DFT results

With r2SCAN ΔSCF on r2SCAN+rVV10 geometries, we obtain for a Si atom (in C2H6ClSi; bonded to 2 C and Cl, and to Si of the surface) of reacted SiMe2Cl2 (split into C2H6ClSi (on Si) and Cl (on Si)) on unpassivated silicon (100) in the p(2×2) tilted-dimer structure (coverage 0.85 × 10¹⁴ cm⁻²) (remark: its lab check passed, but had no case like this; other products may be lower) a core-level Si 2p3/2 binding energy (from the vacuum level of the adsorbate-free surface, calibrated to one measured line) of 105.79 eV, a core-level Si 2p3/2 binding-energy shift (relative to the substrate's own line) of 1.54 eV, an initial-state part of the Si 2p3/2 shift (relative to the substrate's own line) of 0.49 eV and a final-state (screening) part of the Si 2p3/2 shift (relative to the substrate's own line) of 1.05 eV.